Simulation summary

Calculations on rocksalt ZrN [Fm-3m, #225] (biaxial ε∥ = +1.5%, (001) plane) with DFT (PBE) yield a softest optical mode frequency at q = 0 (negative if unstable) of 437.5 cm^-1.